Simulation summary

Formula	Space group	Theory	Bulk modulus B$_{0}$ [GPa]
BaPb$_{2}$H$_{2}$(CO$_{3}$)$_{2}$	R$\bar{3}$m, No. 166	r2SCAN+rVV10	47